Computed values

At the r²SCAN+SOC level, TeS in No. 1 shows a valence spin splitting of 100 meV, a conduction spin splitting of 85 meV and a conduction spin splitting coefficient α of 0.77 eV Å.

According to r²SCAN+rVV10, MnSb4S7 in C2/m has a mean spins with what they induce (Mn) of 5 μB.